Relaxed structures from a DFT study of interstitial B at the Frank partial of vacancy type in Si (Fd-3m)

They can include metastable forms and reference structures, such as a clean host or a free molecule. Learned potentials proposed many of the starting structures, and made any amorphous part.

The defect in the dipole's cell (BSi616, net moment 1 μB), relaxed in r2SCAN:
617
Lattice="21.269 -20.057 -2.2998 19.0102 20.057 1.6686 0 0 15.3992" pbc="T T T"
Si 34.048 -6.058 -0.572
Si 34.068 -3.666 -0.584
Si 36.298 -2.79 -0.603
Si 31.868 -7.058 -0.54
Si 29.675 -3.246 -0.542
Si 22.998 -13.382 -0.358
Si 23.028 -11.031 -0.363
Si 29.716 -10.596 -0.441
Si 25.258 -10.16 -0.389
Si 25.293 -7.802 -0.388
Si 20.734 -7.299 -0.355
Si 27.488 -6.804 -0.417
Si 20.726 -4.993 -0.352
Si 27.531 -4.431 -0.397
Si 22.925 -4.215 -0.356
Si 18.604 -1.135 -0.382
Si 18.444 -17.276 -0.328
Si 20.715 -16.521 -0.339
Si 20.742 -14.171 -0.337
Si 16.185 -13.325 -0.301
Si 16.198 -10.963 -0.295
Si 18.48 -10.343 -0.328
Si 18.496 -8.024 -0.337
Si 14.02 -6.884 -0.297
Si 14.039 -4.549 -0.333
Si 16.345 -4.17 -0.348
Si 22.733 -1.936 -0.298
Si 11.76 -9.72 -0.201
Si 11.731 -7.331 -0.169
Si 24.839 -1.119 -0.202
Si 24.861 1.148 -0.164
Si 7.361 -6.054 -0.091
Si 9.664 -2.887 -0.051
Si 7.394 -3.635 -0.046
Si 2.821 -0.377 0.045
Si 7.313 0.44 0.131
Si 27.142 1.358 0.059
Si 9.549 -0.349 0.24
Si 30.806 0.337 1.171
Si 32.941 -2.883 1.343
Si 13.185 -1.37 1.268
Si 33.025 -0.444 1.262
Si 39.724 -0.378 1.325
Si 37.486 0.397 1.318
Si 30.741 -6.36 1.408
Si 30.782 -3.949 1.39
Si 15.463 -1.138 1.424
Si 30.627 2.892 1.368
Si 32.892 3.649 1.372
Si 32.921 6.07 1.406
Si 26.37 -13.256 1.541
Si 26.398 -10.881 1.531
Si 28.58 -9.887 1.494
Si 28.62 -7.501 1.496
Si 24.125 -7.135 1.542
Si 26.318 -3.859 1.537
Si 15.441 1.127 1.515
Si 28.554 7.343 1.469
Si 28.523 9.734 1.506
Si 21.862 -17.285 1.585
Si 24.121 -16.488 1.574
Si 17.319 -14.124 1.618
Si 24.141 -14.125 1.565
Si 19.596 -13.422 1.592
Si 19.623 -11.083 1.592
Si 21.878 -10.314 1.567
Si 15.108 -10.098 1.637
Si 21.898 -7.982 1.565
Si 15.106 -7.753 1.624
Si 17.395 -7.244 1.591
Si 17.417 -4.946 1.579
Si 24.126 -4.808 1.556
Si 19.634 -4.227 1.575
Si 12.969 -3.657 1.59
Si 19.598 -1.921 1.561
Si 21.736 -1.146 1.622
Si 21.705 1.154 1.649
Si 17.551 1.949 1.579
Si 23.944 4.186 1.624
Si 26.251 4.55 1.565
Si 19.554 5.007 1.645
Si 26.266 6.89 1.565
Si 21.785 8.043 1.63
Si 21.8 10.361 1.635
Si 24.082 10.981 1.588
Si 24.096 13.344 1.611
Si 12.835 -10.649 1.707
Si 26.071 -1.571 1.716
Si 23.85 1.915 1.739
Si 17.356 4.227 1.665
Si 12.772 4.421 1.733
Si 19.547 7.314 1.659
Si 14.99 7.808 1.708
Si 15.024 10.167 1.716
Si 17.251 11.045 1.681
Si 17.283 13.397 1.685
Si 19.537 14.19 1.659
Si 19.568 16.541 1.672
Si 21.839 17.297 1.659
Si 8.416 -6.998 1.816
Si 10.66 -6.37 1.781
Si 10.665 -3.951 1.832
Si 12.801 6.799 1.752
Si 10.569 10.595 1.774
Si 3.978 -3.546 1.906
Si 6.25 -2.8 1.897
Si 3.994 2.803 1.947
Si 10.692 3.146 1.931
Si 6.23 3.662 1.937
Si 6.24 6.057 1.912
Si 8.419 7.057 1.879
Si 6.196 -0.387 2.03
Si 27.697 0.126 2.033
Si 3.957 0.409 1.985
Si 10.57 0.679 2.22
Si 29.721 -0.681 2.996
Si 12.611 -0.12 3.135
Si 36.296 -2.79 3.249
Si 36.339 -0.396 3.228
Si 34.111 0.402 3.202
Si 31.877 -7.074 3.328
Si 34.048 -6.055 3.281
Si 34.067 -3.66 3.27
Si 29.599 -3.152 3.266
Si 34.034 2.818 3.286
Si 36.303 3.569 3.271
Si 29.621 3.968 3.323
Si 31.867 7.018 3.345
Si 29.718 -10.6 3.413
Si 27.481 -6.795 3.426
Si 27.513 -4.417 3.44
Si 16.452 -1.901 3.374
Si 14.227 1.583 3.434
Si 29.623 6.391 3.374
Si 27.447 10.67 3.447
Si 18.436 -17.277 3.525
Si 20.711 -16.523 3.512
Si 20.74 -14.173 3.514
Si 22.996 -13.382 3.493
Si 16.183 -13.323 3.549
Si 23.028 -11.03 3.488
Si 18.48 -10.342 3.522
Si 25.257 -10.157 3.46
Si 18.497 -8.023 3.513
Si 25.29 -7.798 3.46
Si 20.736 -7.297 3.493
Si 20.729 -4.99 3.496
Si 14.037 -4.548 3.518
Si 16.342 -4.17 3.504
Si 22.929 -4.213 3.488
Si 22.745 -1.933 3.547
Si 18.593 -1.135 3.478
Si 18.542 1.166 3.513
Si 27.312 3.683 3.509
Si 22.862 4.966 3.547
Si 22.884 7.265 3.549
Si 25.172 7.782 3.49
Si 25.171 10.125 3.502
Si 22.959 14.149 3.545
Si 16.198 -10.961 3.555
Si 11.761 -9.715 3.649
Si 14.02 -6.882 3.554
Si 24.85 -1.109 3.624
Si 20.683 1.941 3.561
Si 13.972 3.868 3.631
Si 20.645 4.247 3.565
Si 16.158 4.82 3.6
Si 16.157 7.148 3.623
Si 18.382 7.999 3.589
Si 18.402 10.331 3.599
Si 20.655 11.104 3.566
Si 13.917 13.258 3.65
Si 20.683 13.442 3.578
Si 16.142 14.135 3.618
Si 16.167 16.498 3.62
Si 18.423 17.302 3.605
Si 11.731 -7.327 3.682
Si 24.826 1.158 3.698
Si 11.667 7.492 3.692
Si 11.706 9.881 3.694
Si 13.885 10.882 3.651
Si 7.362 -6.052 3.758
Si 7.396 -3.634 3.803
Si 9.665 -2.886 3.799
Si 9.56 6.324 3.803
Si 2.824 -0.379 3.904
Si 0.577 0.394 3.892
Si 27.102 1.397 3.854
Si 7.366 2.877 3.864
Si 9.548 3.893 3.85
Si 7.315 0.44 3.98
Si 9.551 -0.348 4.089
Si 30.724 0.363 4.981
Si 13.183 -1.367 5.121
Si 32.96 -0.427 5.086
Si 30.723 -6.318 5.24
Si 30.737 -3.885 5.203
Si 32.915 -2.865 5.182
Si 39.699 -0.378 5.178
Si 37.447 0.395 5.172
Si 30.611 2.912 5.22
Si 32.882 3.654 5.222
Si 28.579 -9.877 5.342
Si 28.617 -7.487 5.339
Si 15.461 -1.138 5.28
Si 32.918 6.074 5.257
Si 28.551 7.357 5.319
Si 21.863 -17.285 5.433
Si 24.121 -16.486 5.423
Si 24.142 -14.123 5.414
Si 19.592 -13.424 5.443
Si 26.37 -13.253 5.39
Si 19.621 -11.084 5.442
Si 26.398 -10.876 5.38
Si 21.876 -10.314 5.416
Si 21.897 -7.981 5.415
Si 17.398 -7.241 5.441
Si 24.123 -7.133 5.391
Si 17.42 -4.944 5.429
Si 24.124 -4.805 5.405
Si 19.638 -4.224 5.424
Si 26.312 -3.852 5.383
Si 12.968 -3.655 5.441
Si 19.609 -1.918 5.412
Si 15.427 1.127 5.367
Si 17.532 1.951 5.433
Si 26.228 4.613 5.403
Si 26.254 6.938 5.41
Si 28.523 9.744 5.357
Si 24.076 10.998 5.433
Si 17.312 -14.127 5.469
Si 15.109 -10.095 5.487
Si 15.108 -7.751 5.474
Si 21.75 -1.143 5.471
Si 21.681 1.158 5.499
Si 17.351 4.23 5.513
Si 23.93 4.201 5.475
Si 19.547 5.012 5.492
Si 19.542 7.318 5.507
Si 21.78 8.047 5.478
Si 21.798 10.365 5.482
Si 17.252 11.043 5.533
Si 17.283 13.395 5.539
Si 24.094 13.354 5.458
Si 19.538 14.189 5.512
Si 19.568 16.539 5.527
Si 21.841 17.294 5.512
Si 12.836 -10.644 5.558
Si 10.66 -6.369 5.632
Si 26.051 -1.567 5.554
Si 23.817 1.932 5.591
Si 12.774 4.42 5.584
Si 12.802 6.799 5.604
Si 14.992 7.806 5.56
Si 15.025 10.166 5.569
Si 10.573 10.585 5.635
Si 8.416 -6.995 5.667
Si 10.665 -3.95 5.682
Si 6.252 -2.802 5.747
Si 8.421 7.054 5.732
Si 3.981 -3.55 5.759
Si 27.673 0.13 5.792
Si 3.966 0.409 5.836
Si 3.997 2.802 5.798
Si 10.692 3.146 5.781
Si 6.232 3.662 5.788
Si 6.242 6.056 5.764
Si 6.202 -0.388 5.881
Si 10.568 0.68 6.071
Si 29.665 -0.655 6.839
Si 12.607 -0.119 6.988
Si 34.034 -6.042 7.129
Si 34.038 -3.645 7.117
Si 29.584 -3.127 7.115
Si 36.275 -2.787 7.099
Si 36.282 -0.393 7.084
Si 34.025 0.401 7.061
Si 34.013 2.819 7.138
Si 36.29 3.565 7.122
Si 31.855 -7.04 7.169
Si 16.461 -1.901 7.226
Si 29.605 3.992 7.171
Si 29.62 6.407 7.226
Si 31.866 7.025 7.196
Si 22.997 -13.381 7.342
Si 23.028 -11.028 7.337
Si 29.715 -10.593 7.26
Si 25.256 -10.154 7.309
Si 25.29 -7.793 7.309
Si 20.737 -7.295 7.344
Si 27.479 -6.788 7.274
Si 20.732 -4.988 7.347
Si 27.512 -4.408 7.285
Si 22.932 -4.206 7.339
Si 18.604 -1.135 7.331
Si 14.225 1.583 7.292
Si 27.284 3.77 7.329
Si 25.156 7.82 7.331
Si 25.163 10.151 7.347
Si 27.445 10.674 7.3
Si 18.435 -17.276 7.37
Si 20.71 -16.522 7.359
Si 20.74 -14.171 7.362
Si 16.176 -13.326 7.4
Si 16.196 -10.963 7.406
Si 18.479 -10.342 7.372
Si 18.497 -8.023 7.363
Si 14.02 -6.882 7.404
Si 14.038 -4.548 7.367
Si 16.344 -4.17 7.353
Si 22.757 -1.927 7.402
Si 18.527 1.165 7.362
Si 20.661 1.945 7.408
Si 20.634 4.251 7.411
Si 22.846 4.976 7.397
Si 22.877 7.273 7.398
Si 18.385 7.996 7.443
Si 20.658 11.101 7.418
Si 20.686 13.439 7.429
Si 22.962 14.144 7.4
Si 11.76 -9.714 7.5
Si 11.731 -7.326 7.533
Si 24.864 -1.097 7.483
Si 24.788 1.172 7.547
Si 27.065 1.488 7.537
Si 13.973 3.867 7.484
Si 16.161 4.819 7.454
Si 16.16 7.146 7.475
Si 11.669 7.49 7.547
Si 18.405 10.328 7.451
Si 13.885 10.885 7.503
Si 13.913 13.262 7.504
Si 16.139 14.137 7.471
Si 16.16 16.501 7.474
Si 18.417 17.302 7.457
Si 7.361 -6.053 7.61
Si 9.665 -2.886 7.65
Si 11.707 9.879 7.553
Si 7.396 -3.635 7.655
Si 2.825 -0.38 7.748
Si 0.578 0.395 7.732
Si 7.368 2.876 7.715
Si 9.549 3.892 7.702
Si 9.562 6.322 7.655
Si 7.317 0.44 7.831
Si 9.552 -0.349 7.94
Si 30.587 0.402 8.861
Si 32.891 -2.861 9.044
Si 13.181 -1.369 8.97
Si 32.865 -0.423 8.965
Si 39.704 -0.378 9.013
Si 37.455 0.396 8.998
Si 30.709 -6.3 9.097
Si 30.706 -3.857 9.07
Si 15.459 -1.138 9.127
Si 30.579 2.927 9.075
Si 32.864 3.651 9.073
Si 32.909 6.071 9.108
Si 26.37 -13.253 9.239
Si 26.397 -10.876 9.228
Si 28.577 -9.875 9.19
Si 28.611 -7.485 9.189
Si 24.133 -7.117 9.241
Si 26.336 -3.82 9.233
Si 15.433 1.127 9.224
Si 26.2 4.686 9.231
Si 26.239 6.987 9.242
Si 28.545 7.358 9.176
Si 28.524 9.744 9.209
Si 21.862 -17.285 9.28
Si 24.121 -16.487 9.271
Si 17.316 -14.124 9.316
Si 24.142 -14.124 9.263
Si 19.595 -13.42 9.291
Si 19.625 -11.08 9.291
Si 21.88 -10.307 9.266
Si 15.101 -10.105 9.337
Si 21.905 -7.972 9.263
Si 15.104 -7.758 9.324
Si 17.395 -7.245 9.291
Si 17.419 -4.946 9.279
Si 24.141 -4.783 9.253
Si 19.638 -4.225 9.274
Si 12.968 -3.656 9.291
Si 19.623 -1.919 9.267
Si 21.766 -1.138 9.328
Si 21.663 1.161 9.338
Si 17.541 1.949 9.295
Si 23.921 4.199 9.311
Si 21.783 8.044 9.335
Si 21.8 10.362 9.337
Si 24.081 10.986 9.298
Si 24.096 13.346 9.317
Si 12.825 -10.662 9.407
Si 26.117 -1.518 9.4
Si 17.356 4.228 9.368
Si 12.775 4.417 9.435
Si 19.553 5.008 9.35
Si 19.546 7.314 9.362
Si 14.994 7.804 9.41
Si 15.028 10.164 9.418
Si 17.254 11.042 9.383
Si 17.286 13.394 9.387
Si 19.54 14.188 9.361
Si 19.57 16.538 9.374
Si 21.842 17.293 9.361
Si 8.416 -6.999 9.518
Si 10.66 -6.371 9.483
Si 10.664 -3.952 9.533
Si 23.793 1.926 9.459
Si 12.805 6.794 9.455
Si 10.563 10.606 9.48
Si 3.981 -3.55 9.61
Si 6.252 -2.802 9.597
Si 27.455 0.446 9.585
Si 3.997 2.803 9.647
Si 10.693 3.144 9.632
Si 6.232 3.663 9.636
Si 6.241 6.057 9.612
Si 8.42 7.058 9.58
Si 6.2 -0.388 9.73
Si 3.963 0.409 9.683
Si 10.569 0.679 9.921
Si 29.647 -0.599 10.845
Si 12.608 -0.121 10.839
Si 36.286 -2.789 10.939
Si 36.311 -0.395 10.905
Si 34.071 0.403 10.874
Si 31.866 -7.058 11.001
Si 34.042 -6.052 10.97
Si 34.056 -3.657 10.952
Si 29.547 -3.117 11.008
B 26.797 1.721 10.953
Si 34.018 2.819 10.983
Si 36.292 3.568 10.968
Si 29.533 3.927 11.031
Si 31.841 7.001 11.046
Si 29.716 -10.595 11.107
Si 27.474 -6.796 11.125
Si 27.494 -4.419 11.148
Si 16.455 -1.902 11.072
Si 14.224 1.581 11.144
Si 27.198 3.644 11.062
Si 29.593 6.363 11.08
Si 18.437 -17.277 11.217
Si 20.711 -16.522 11.207
Si 20.741 -14.172 11.211
Si 22.997 -13.383 11.19
Si 16.18 -13.326 11.247
Si 23.027 -11.031 11.186
Si 18.482 -10.338 11.22
Si 25.255 -10.158 11.158
Si 18.504 -8.017 11.212
Si 25.286 -7.799 11.16
Si 20.745 -7.285 11.192
Si 20.746 -4.974 11.194
Si 14.037 -4.551 11.217
Si 16.342 -4.171 11.203
Si 22.95 -4.185 11.187
Si 18.597 -1.136 11.174
Si 18.549 1.164 11.225
Si 25.172 7.782 11.211
Si 25.171 10.123 11.217
Si 27.446 10.67 11.152
Si 16.199 -10.962 11.254
Si 11.757 -9.722 11.349
Si 14.018 -6.885 11.253
Si 22.825 -1.896 11.251
Si 24.943 -1.052 11.342
Si 24.948 1.22 11.335
Si 20.691 1.938 11.277
Si 13.974 3.866 11.335
Si 20.65 4.244 11.269
Si 16.162 4.819 11.305
Si 22.866 4.964 11.253
Si 16.16 7.146 11.326
Si 22.885 7.263 11.253
Si 18.385 7.996 11.294
Si 18.405 10.328 11.301
Si 13.884 10.885 11.347
Si 20.658 11.101 11.27
Si 13.913 13.261 11.342
Si 20.686 13.439 11.28
Si 16.139 14.137 11.315
Si 22.962 14.144 11.252
Si 16.161 16.501 11.314
Si 18.418 17.301 11.301
Si 11.729 -7.333 11.382
Si 11.668 7.491 11.39
Si 11.706 9.88 11.39
Si 7.361 -6.054 11.46
Si 7.395 -3.636 11.504
Si 9.664 -2.887 11.5
Si 9.561 6.323 11.502
Si 2.822 -0.378 11.595
Si 0.575 0.395 11.576
Si 7.367 2.876 11.564
Si 9.548 3.893 11.55
Si 7.315 0.44 11.68
Si 9.55 -0.349 11.789
Si 28.202 0.914 12.003
Si 13.18 -1.37 12.82
Si 33.083 -0.455 12.831
Si 30.873 0.305 12.776
Si 37.456 0.396 12.844
Si 30.731 -6.332 12.928
Si 30.76 -3.907 12.889
Si 32.944 -2.885 12.887
Si 39.704 -0.377 12.86
Si 30.587 2.858 12.915
Si 32.872 3.643 12.923
Si 28.579 -9.878 13.038
Si 28.617 -7.488 13.036
Si 15.458 -1.14 12.976
Si 32.913 6.066 12.953
Si 28.548 7.343 13.023
Si 21.862 -17.284 13.13
Si 24.12 -16.486 13.121
Si 24.142 -14.123 13.113
Si 19.594 -13.424 13.141
Si 26.37 -13.253 13.089
Si 19.621 -11.086 13.141
Si 26.398 -10.877 13.077
Si 21.874 -10.319 13.116
Si 21.892 -7.988 13.115
Si 17.399 -7.242 13.139
Si 24.117 -7.151 13.094
Si 17.423 -4.943 13.127
Si 24.109 -4.828 13.111
Si 19.643 -4.223 13.121
Si 26.3 -3.912 13.106
Si 12.967 -3.658 13.14
Si 19.622 -1.917 13.101
Si 15.433 1.125 13.073
Si 17.54 1.949 13.142
Si 26.253 4.529 13.078
Si 26.267 6.87 13.112
Si 28.52 9.733 13.058
Si 24.082 10.983 13.15
Si 17.317 -14.126 13.165
Si 15.108 -10.099 13.186
Si 15.109 -7.753 13.172
Si 21.767 -1.142 13.157
Si 21.758 1.158 13.187
Si 17.358 4.227 13.217
Si 23.945 4.192 13.179
Si 19.557 5.006 13.199
Si 19.548 7.313 13.212
Si 21.786 8.041 13.184
Si 21.801 10.359 13.188
Si 17.252 11.044 13.231
Si 24.096 13.344 13.167
Si 17.283 13.396 13.235
Si 19.538 14.189 13.21
Si 19.567 16.539 13.221
Si 21.84 17.295 13.209
Si 12.835 -10.653 13.256
Si 10.659 -6.373 13.331
Si 26.048 -1.64 13.303
Si 23.916 1.917 13.264
Si 12.773 4.42 13.284
Si 12.802 6.798 13.302
Si 14.991 7.807 13.258
Si 15.025 10.166 13.265
Si 10.568 10.595 13.32
Si 8.415 -7.001 13.367
Si 10.664 -3.953 13.382
Si 6.25 -2.801 13.446
Si 8.419 7.057 13.428
Si 3.979 -3.548 13.458
Si 3.961 0.41 13.531
Si 3.996 2.803 13.496
Si 10.692 3.145 13.481
Si 6.231 3.663 13.485
Si 6.241 6.057 13.461
Si 6.198 -0.388 13.579
Si 10.567 0.679 13.771
Si 27.809 -0.232 13.926
Si 29.907 -0.831 14.659
Si 12.607 -0.121 14.687
Si 36.365 -0.396 14.784
Si 34.147 0.401 14.771
Si 34.034 2.815 14.832
Si 36.302 3.567 14.819
Si 16.461 -1.9 14.918
Si 29.624 3.951 14.874
Si 29.624 6.378 14.921
Si 31.866 7.013 14.894
Si 14.223 1.582 14.991
Si 27.319 3.643 15.029
Si 25.181 7.757 15.045
Si 27.446 10.666 14.999
Si 18.569 1.165 15.058
Si 20.717 1.936 15.1
Si 20.652 4.242 15.117
Si 22.867 4.963 15.102
Si 22.889 7.26 15.103
Si 18.384 7.997 15.142
Si 25.175 10.106 15.057
Si 18.403 10.33 15.149
Si 20.656 11.102 15.118
Si 20.684 13.44 15.128
Si 22.96 14.146 15.099
Si 18.418 17.303 15.15
Si 13.973 3.867 15.183
Si 16.161 4.82 15.152
Si 16.158 7.147 15.174
Si 11.666 7.493 15.24
Si 11.704 9.882 15.24
Si 13.883 10.885 15.196
Si 13.912 13.261 15.192
Si 16.138 14.138 15.164
Si 16.162 16.501 15.163
Si 0.574 0.396 15.426
Si 7.366 2.877 15.413
Si 9.547 3.893 15.4
Si 9.56 6.324 15.352
